First-principles data

Compound; Method; ΔH_rxn at 298 K [kJ/mol]
protolytic elimination of CH4 from Al(CH3)2(NH2) + NH3 to form Al(CH3)(NH2)2 in the gas phase; r2SCAN-D4//ωB97X-D3(BJ); -92.3